Computed values

- NaSrP [P-62m], temperature: 300, carriers: electrons, doping: 19: AMSET in r2SCAN mobility of electrons at 300 K by AMSET 63 cm²/(V s), Seebeck coefficient with 10¹⁹ electrons per cm³ at 300 K by AMSET -182 μV/K, peak power factor with electrons at 300 K by AMSET 6.7 μW/(cm K²)
- S4N2 (tetrasulphur dinitride) [#102]: AMSET without the carriers' screening of phonons (r2SCAN's bands fitted to HSE06's, with spin-orbit coupling) mobility of electrons at 300 K by AMSET 13 cm²/(V s), peak power factor with electrons at 300 K by AMSET 3.0 μW/(cm K²), Seebeck coefficient with 10¹⁹ electrons per cm³ at 300 K by AMSET -379 μV/K, peak figure of merit with electrons at 300 K for an assumed lattice 0.08, mobility of electrons at 300 K by AMSET along the second-best axis 16 cm²/(V s), rate at which polar phonons scatter electrons in the pure crystal at 300 K 63.6 per ps
- Ba2CuScO4 [#123]: AMSET without the carriers' screening of phonons (r2SCAN's bands fitted to HSE06's, with spin-orbit coupling) mobility of electrons at 300 K by AMSET 7 cm²/(V s), peak power factor with electrons at 300 K by AMSET 2.0 μW/(cm K²), Seebeck coefficient with 10¹⁹ electrons per cm³ at 300 K by AMSET -348 μV/K, peak figure of merit with electrons at 300 K for an assumed lattice 0.06, mobility of electrons at 300 K by AMSET along the second-best axis 7 cm²/(V s), rate at which polar phonons scatter electrons in the pure crystal at 300 K 170.1 per ps
- Hg4BeIn2Te8 [I-4m2]: AMSET without the carriers' screening of phonons (r2SCAN's bands fitted to HSE06's, with spin-orbit coupling) mobility of electrons at 300 K by AMSET 314 cm²/(V s), peak power factor with electrons at 300 K by AMSET 2.6 μW/(cm K²), Seebeck coefficient with 10¹⁹ electrons per cm³ at 300 K by AMSET -81 μV/K, peak figure of merit with electrons at 300 K for an assumed lattice 0.07, mobility of electrons at 300 K by AMSET along the second-best axis 329 cm²/(V s), rate at which polar phonons scatter electrons in the pure crystal at 300 K 47.8 per ps
- calcite-type scandium orthoborate [#167], temperature: 300, carriers: electrons, doping: 19: AMSET in r2SCAN mobility of electrons at 300 K by AMSET 14 cm²/(V s), Seebeck coefficient with 10¹⁹ electrons per cm³ at 300 K by AMSET -395 μV/K, peak power factor with electrons at 300 K by AMSET 17.7 μW/(cm K²)
- Sc4C3 [#220], temperature: 300, bands: hse06, carriers: electrons, doping: 19: AMSET (r2SCAN's bands fitted to HSE06's, with spin-orbit coupling) mobility of electrons at 300 K by AMSET 244 cm²/(V s), mobility of electrons at 300 K by AMSET along the second-best axis 244 cm²/(V s), share of polar phonons in the pure crystal's scattering of electrons at 300 K 87 %, rate at which polar phonons scatter electrons in the pure crystal at 300 K 16.1 per ps, mobility with 10¹⁹ electrons per cm³ at 300 K by AMSET 227 cm²/(V s), conductivity with 10¹⁹ electrons per cm³ at 300 K by AMSET 364 S/cm
- Ba2Sc2O5 [#55], temperature: 300, carriers: electrons, doping: 19: AMSET in r2SCAN with spin-orbit coupling mobility of electrons at 300 K by AMSET 15 cm²/(V s), Seebeck coefficient with 10¹⁹ electrons per cm³ at 300 K by AMSET -255 μV/K, peak power factor with electrons at 300 K by AMSET 4.2 μW/(cm K²)
- monoclinic Cu2GeS3 [Cc]: AMSET without the carriers' screening of phonons (r2SCAN's bands fitted to HSE06's, with spin-orbit coupling) mobility of electrons at 300 K by AMSET 906 cm²/(V s), peak power factor with electrons at 300 K by AMSET 7.4 μW/(cm K²), Seebeck coefficient with 10¹⁹ electrons per cm³ at 300 K by AMSET -125 μV/K, peak figure of merit with electrons at 300 K for an assumed lattice 0.20, mobility of electrons at 300 K by AMSET along the second-best axis 826 cm²/(V s), rate at which polar phonons scatter electrons in the pure crystal at 300 K 7.7 per ps; vs experiment: Cu2GeS3 (tetragonal): electron mobility 360 cm²/(V s) (300 K, low-temperature form)